[B2GP-PLYP-D3(BJ)//ωB97X-D3(BJ)] gaseous Cr(C2Me2)(CO)4⁺, doublet, cation of: (2-butyne)tetracarbonylchromium: electronic energy of the quartet relative to the doublet = 1.05 eV
[r2SCAN+rVV10 with HSE06 band edges] zinc-blende cadmium(II) telluride, Cr atom occupying a Cd lattice site (remark: spin-orbit coupling matters here, and is left out; less sure for a partly filled d or f shell; this method missed its lab check): transition level above valence band (+1/0) = 0.39 eV, transition level below conduction band (+1/0) = 1.18 eV, transition level above valence band (0/-1) = 1.25 eV, transition level below conduction band (0/-1) = 0.32 eV [experimental value: CdTe (F-43m): defect level above the valence band 1.3 eV (for Cr, single acceptor (0/-))]
[r²SCAN] amorphous Ga-Zn-O with Ga:Zn = 1:2, O atom (bonded to 1 Ga and 2 Zn; to 1 Ga and 3 Zn without the defect; 2.75 Å from the defect) at interstitial H (charge -1; as H on metal; nearest metals Zn at 1.6 Å, Zn at 1.8 Å, Ga at 3.2 Å, Ga at 3.4 Å and Zn at 3.5 Å) (remark: not checked against measurements; a learned potential made the glass; usually not the lowest form at this charge; includes a lasting rearrangement of the glass; without the cell's charged background, about 0.2 eV higher per unit of positive charge; with the core hole its sign may differ): initial-state O 1s binding-energy shift (relative to its element's mean in the defect-free film) = -0.49 eV, initial-state O 1s binding-energy shift (relative to the same atom without the defect) = -0.50 eV
[PBEsol + harmonic transition-state theory on rescaled r2SCAN geometries and vibrations] TaSi2 (space group P6222), P migration by the interstitial mechanism, on the way P takes a site of Si and pushes that atom out, in the fastest direction, along [001] (remark: not checked against measurements; one saddle of the network is mostly a move of host atoms, with an assumed prefactor; most of the impurity would be trapped at vacancies, so a measured diffusivity would be lower): log10 of the diffusivity in m²/s (100 °C) = -15.3, log10 of the diffusivity in m²/s (400 °C) = -11.3, log10 of the diffusivity in m²/s (800 °C) = -9.5, activation energy of diffusion (Arrhenius slope at 400 °C) = 0.65 eV, log10 of the diffusion prefactor D0 in m²/s (400 °C) = -6.4
[rev-vdW-DF2] alpha-cristobalite SiO2 (101) surface carrying 4.9 × 10¹⁴ single silanols/cm², band of the O-C stretch of CH3 bonded to O (2 modes per cell) at the reacting site after the step O-H* + Si(nPr)(OMe)3 → O-Si(nPr)(OMe)2* + MeOH, 1.6 nm² cell (remark: such values missed their lab check in r2SCAN+rVV10; the product may have lower forms): harmonic wavenumber (intensity-weighted mean) = 1058 cm-1
[RPBE on rescaled r2SCAN geometries] molybdenum (space group Im-3m, cubic), W_Mo + N_i defect complex, 108-site supercell, 1.94 Å apart, sharing 4 host neighbours, N beside 5 Mo (remark: not checked against measurements): binding energy (positive if they attract) = -0.109 eV
[LAK on r2SCAN geometries] amorphous Ga-Zn-O with Ga:Zn = 2:1, O atom (neighbours Ga at 1.85 Å (which has 4 O), Ga at 1.87 Å (3 O), Zn at 1.93 Å (4 O); 2.94 Å from the defect) at an O vacancy holding one H (charge -1; as H on metal; the missing O was bonded to 3 Ga; nearest metals Ga at 1.7 Å, Ga at 1.8 Å, Ga at 2.2 Å, Zn at 2.9 Å and Ga at 3.1 Å) (remark: such values missed their lab check; a learned potential made the glass; metals trap two of the electrons): quadrupole coupling C_Q of ¹⁷O = 4.50 MHz, field-gradient asymmetry η = 0.51
[ωB97X-D3(BJ)] reactant complex of the gas-phase abstraction Ti(CH3CH(CH3)O)4 + CH3 → Ti(CH3CH(CH3)O)3(CH3C(CH3)O) + CH4, doublet: C-H distance (bond that the reaction breaks) = 1.11 Å, C-H Mayer bond order (bond that the reaction breaks) = 0.92, C-H distance (bond that the reaction forms) = 2.79 Å, C-H Mayer bond order (bond that the reaction forms) = 0.02
[optB88-vdW on rev-vdW-DF2 geometries] bare Cu(100) surface, ordered monolayer of the alcohol C12H26O (R-OH → RO* + ½ H2, R = dodecyl), 5.26 molecules per nm², 2 per cell (remark: not checked against measurements; noisy by about 0.05 eV): work function of the uncoated surface = 4.85 eV
[harmonic transition-state theory on r2SCAN+rVV10//rev-vdW-DF2] HCOOH* → HCO* + OH* on CO/Ir(111) (CO precoverage = 7.8 nm⁻²), 1.03 nm² cell (remark: the same calculation in rev-vdW-DF2 missed its lab check on clean surfaces' barriers; the layer rearranges into a higher form than its reference, and a lower one may exist; any barrier to entering the layer is left out): log10 of the reaction probability per collision from the gas (300 °C, if the layer doesn't block it) = -3.3
[HSE06 on r2SCAN geometries] amorphous In-Zn-O with In:Zn = 1:5, O atom (neighbours Zn at 2.02 Å (which has 3 O), Zn at 2.11 Å (4 O), In at 2.20 Å (5 O), In at 2.22 Å (5 O); 3.0 Å from the defect) at an O vacancy holding one H (charge +1; as H on metal; the missing O was bonded to 4 Zn; nearest metals Zn at 1.9 Å, Zn at 2.0 Å, Zn at 2.2 Å, Zn at 2.3 Å and Zn at 2.7 Å) (remark: such values missed their lab check; a learned potential made the glass): quadrupole coupling C_Q of ¹⁷O = 2.88 MHz, field-gradient asymmetry η = 0.41
[HSE] zinc-blende BP (space group F-43m), K on B's site, with the pure elements as reservoirs (remark: not converged with the cell's size; not checked against measurements): formation energy with Fermi level in mid gap = 9.54 eV, most stable charge with Fermi level in mid gap = 0.00 e, formation energy with Fermi level at valence band top (charge +1) = 8.74 eV, formation energy with Fermi level at valence band top (charge 0) = 9.54 eV, formation energy with Fermi level at valence band top (charge -1) = 10.67 eV, formation energy with Fermi level at valence band top (charge -2) = 12.32 eV
[HSE] Ga on As's site near the interface of pseudomorphic In0.5Ga0.5As on InP(001), 3.8 Å into the In0.5Ga0.5As from interface 1, at a site bonded to 2 Ga + 2 In (remark: one site in one model; this method missed its lab check): isotropic Ga-69 hyperfine coupling of the atom with the most spin (charge state -1) = -9.9 MHz
[HSE06 on r2SCAN geometries] α-Ga2O3 (R-3c) doped with H on 2.08% of the O sites (1.3×10²¹ cm⁻³), periodic array of neutral dopants, at the undoped r2SCAN lattice, no spin-orbit coupling (remark: not checked against measurements): dopant scattering potential for electrons (rms matrix element times cell volume, between states 0.70 Å⁻¹ apart and 1.31 eV from the band edge) = 160 eV Å³
[PBEsol on rescaled r2SCAN geometries] one additional He atom incorporated in an amorphous Ti35Si22N43 matrix, in one cell, at the most stable site, with nearby atoms N 2.47, Ti 2.49, N 2.58, N 2.60, N 2.66, Si 2.69, Si 2.75, N 2.76, N 2.76, Si 2.78, Ti 2.90, Ti 2.97, Ti 3.10, Ti 3.14 Å away, without zero-point energy (remark: not checked against measurements; a learned potential made the glass): solution energy at the most stable site (per atom, from He gas) = 0.50 eV
[r²SCAN] In-Ga-Zn oxide (amorphous, 2:3:1 metal atomic ratio), Ga atom (bonded to 4 O; 3.60 Å from the defect) at interstitial H (charge -1; as H on metal; nearest metals In at 1.7 Å, In at 3.0 Å, Ga at 3.1 Å, Ga at 3.3 Å and Ga at 3.6 Å) (remark: not checked against measurements; a learned potential made the glass; usually not the lowest form at this charge; without the cell's charged background, about 0.2 eV higher per unit of positive charge; with the core hole its sign may differ): initial-state Ga 1s binding-energy shift (relative to its element's mean in the defect-free film) = -0.21 eV, initial-state Ga 1s binding-energy shift (relative to the same atom without the defect) = 0.01 eV
[PBEsol on r2SCAN geometries] Al1 Ir1 (space group Pm-3m, cubic), vacancy-assisted Mn migration, on Al's site, paired with a vacancy of Al (remark: the same calculation in r2SCAN missed its lab check): activation energy of diffusion at a fixed vacancy concentration = 3.12 eV
[r²SCAN] a-InGaZnO4 at a low density of 5.24 g/cm³, O atom (bonded to 2 In and 1 Ga; 3.69 Å from the defect) at an O vacancy with one H 2.1 Å away (charge -1; as H on metal; the missing O was bonded to 2 Ga and 1 Zn; the metals nearest to the vacant site are Ga at 1.4 Å, Ga at 1.4 Å, Zn at 1.9 Å, Ga at 3.8 Å and In at 3.8 Å) (remark: such values missed their lab check; a learned potential made the glass; metals trap two of the electrons, and in HSE06 such forms are almost never as stable as charge +1): quadrupole coupling C_Q of ¹⁷O = 5.25 MHz, field-gradient asymmetry η = 0.20
[r2SCAN on r2SCAN+rVV10 geometries] a free-standing (-111) film of 6 cation layers cut from monoclinic (P21/c) HfO2, with 2 H2O taken up on each face, doped with 1 La for Hf and 1 interstitial H per 44 Å² cell, dopants in the second cation layer (remark: not checked against measurements; sensitive to the arrangement of H): change on doping in the vacuum-level step (face near the dopants minus far face) = -0.25 eV
[r²SCAN] In-Ga-Zn oxide (amorphous, 2:1:3 metal atomic ratio), In atom (bonded to 6 O; 3.84 Å from the defect) at interstitial H (charge +1; as a hydroxyl; nearest metals In at 2.5 Å, Zn at 2.6 Å, In at 2.6 Å, Zn at 2.7 Å and Zn at 2.8 Å) (remark: not checked against measurements; a learned potential made the glass; without the cell's charged background, about 0.2 eV higher per unit of positive charge; with the core hole its sign may differ): initial-state In 1s binding-energy shift (relative to its element's mean in the defect-free film) = 0.20 eV, initial-state In 1s binding-energy shift (relative to the same atom without the defect) = 0.07 eV
[HISS] anatase titanium(IV) oxide, Sc atom occupying a Ti lattice site, net spin 0 μB at charge +1 and 1 μB at charge 0 (remark: the same atoms are lower as another defect; the spin is unsure; may be a broken-symmetry spin state; the carrier's state changes on the way, so the curve is extrapolated; the carrier changes its orbital on the way; such barriers missed their lab check, and real ones can be far lower): Marcus capture barrier (electron capture at charge +1) = 0.41 eV
[HSE] A-lanthanum sesquioxide, Zn atom occupying a La lattice site, charge +2, spin 3/2, about C3v symmetry, nucleus: O with 4 La at 2.29 to 2.47 Å, 4.93 Å from the atom with the most spin, mean of 3 alike (remark: a lower, rearranged state exists; the ground state is unsure): net p spin on the atom (in its PAW sphere) = 0.017 electrons
[PBEsol ΔSCF on r2SCAN geometries] 3C-gallium monophosphide, N atom occupying a P lattice site neighboring a Te atom occupying a P lattice site, charge +1, atom: Ga with 1 N at 2.01 Å, 2 P at 2.38 Å and 1 Te at 2.67 Å, 2.0 Å from the defect (remark: such values missed their lab check, which had only other elements; one k-point can split like atoms by about 0.3 eV): core-level Ga 2p binding-energy shift (relative to the perfect crystal) = 0.70 eV
[DD-PBE0 on HSE06 geometries] monoclinic hafnium(IV) oxide (space group P21/c, monoclinic), Lu atom occupying a Hf lattice site neighboring a Nb atom occupying a Hf lattice site, charge +1, spin 1/2, about C1 symmetry, nucleus: Nb with 7 O at 1.89 to 2.25 Å, part of the defect, 3.7 Å from the atom with the most spin (remark: not checked against measurements; the sign means little, as η is near 1): quadrupole coupling eQVzz/h of ⁹³Nb = -67.5 MHz